| compound | symmetry | case | method | remark | result |
|---|---|---|---|---|---|
| Lu4Al3N7 | R3m | - | PBEsol | without LO-TO splitting | highest-frequency Γ mode without LO–TO splitting 686 cm⁻¹ |
| Mg₂Rh | P3̄m1, #164 | - | AM05 | - | E_form -0.27 eV/atom |
| Rb₂Na₂MgZn₃As₄ | Fmm2, #42 | - | vdW-DF2 | - | alloy formation enthalpy from the P4mm parent compounds RbNaMg₂As₂ and RbNaZn₂As₂ -7.539 meV per atom |
| CaMg₂NBi | P4/mmm, #123 | - | r2SCAN | - | volume per atom 19.1 A^3/atom |
| CaAg₂GaGe | I4mm, #107 | - | HSE06 | - | theoretical band gap Eg 0.00 eV |
| SrAl₂S₂Se₂ | Cccm, #66 | - | r2SCAN | - | static dielectric constant ε0 8.5 |
| BaSrZrPdO6 | F-43m | - | r2SCAN+D3(BJ) | - | theoretical band gap Eg 1.62 eV |
| Au₂SiS₃ | Cc, #9 | - | vdW-DF3-opt1 | - | hole conductivity effective mass (directional harmonic mean) 0.583 mₑ |
| Hf₂GaC | R3̄m, #166 | - | PET-MAD-S 1.6 (machine-learned potential) | - | bulk modulus 137 GPa |
| Sr2BiCl | R-3m | - | AM05 | - | lowest optical-branch frequency at the BZ center (negative for an imaginary mode) 67.59 cm⁻¹ |
| SnSi₄ | C2/m, #12 | - | r2SCAN | - | E_form 0.09 eV/atom |
| BiGaWO6 | P312 | - | PBEsol | - | second-order elastic constant C13 97.66 GPa; second-order elastic constant C33 165.6 GPa; second-order elastic constant C44 66.58 GPa; Poisson's ratio νH in the Hill approximation 0.313; aggregate compressional wave velocity VP 5.271 km s⁻¹; transverse acoustic velocity vT in polycrystalline form 2.748 km s⁻¹ |
| Na2YBiTe3Se | Pm | +1% biaxial strain in the (010) plane | HSE06 | - | theoretical band gap Eg 2.14 eV |
| AlCl₃ | R3̄, #148 | external pressure of 3 GPa | HSE06+D3 | - | lowest optical-branch frequency at the BZ center (negative for an imaginary mode) 127.4 cm⁻¹ |
| BaPb₂O₃ | Immm, #71 | - | Hartree-Fock+SOC | - | theoretical smallest direct gap 7.180 eV |
| Mg₂PtPd | I4/mmm, #139 | - | r2SCAN | - | room-temperature resistivity 3.1 μΩ cm |
| HgCaC₄N₄S₄ | I4̄, #82 | - | PBEsol | - | hole conductivity effective mass (directional harmonic mean) 3.736 mₑ |
| GeSi₂ | C2/m, #12 | - | r2SCAN | - | theoretical smallest direct gap 1.295 eV |
| TiCo3B | Pm-3m | - | HSE06 | - | volume per atom 10.3 A^3/atom |
| CdHgBe₅S₇ | R3m, #160 | - | PBEsol | - | lowest optical-branch frequency at the BZ center (negative for an imaginary mode) 25.97 cm⁻¹; ε∞ (isotropic average) 6.188; directionally averaged long-wavelength refractive index 2.488 |
| Ga₃InNAs₃ | Amm2, #38 | - | HSE06 | - | E_form -0.09 eV/atom |
| CuCd₂As₂O₈ | P1̄, #2 | - | B3LYP | - | total magnetic moment per atom 0.08 μ_B/atom |
| Mg3Pt2Ag | P4/mmm | - | HSE06 | - | volume per atom 16.5 A^3/atom |
| TiRuAs | P6̄2m, #189 | - | TPSS | doubtful: it includes the strain energy of another functional's geometry | E_form -0.72 eV/atom |
| CuAu-ordered InGaP₂ | P4̄m2, #115 | under uniaxial strain of -1% in the [001] direction | GFN1-xTB (tight binding) | - | elastic strain energy 0.459 meV per atom; σ_uniaxial (tensile > 0) -0.609 GPa |
| Hg₃ZnSTe₃ | Amm2, #38 | - | PET-OMat-S (machine-learned potential) | - | volume per atom 32.4 A^3/atom |
| LiCaN | P4₂/mmc, #131 | - | PET-MAD-S 1.6 (machine-learned potential) | - | second-order elastic constant C44 35.41 GPa; Poisson's ratio νH in the Hill approximation 0.246; aggregate compressional wave velocity VP 7.456 km s⁻¹; transverse acoustic velocity vT in polycrystalline form 4.328 km s⁻¹; Debye temperature (elastic) 575.6 K |
| AgBS₂ | C2/m, #12 | cell parameters taken from AgBSe₂ | TM | - | theoretical band gap Eg 0.00 eV |
| Y₂CuAl | Fm3̄m, #225 | - | LDA | without LO-TO splitting | highest-frequency Γ mode without LO–TO splitting 257 cm⁻¹ |
| CaPdO₃ | R3̄, #148 | - | PBEsol | - | static dielectric constant ε0 12.0 |
| TaMoSSe₃ | P3m1, #156 | - | PBEsol | doubtful: it includes the strain energy of another functional's geometry | E_form -0.80 eV/atom |
| Zr₆PdSb | Pm3̄, #200 | cell parameters taken from Ti₆PdSb | PBEsol | - | room-temperature resistivity 29.6 μΩ cm |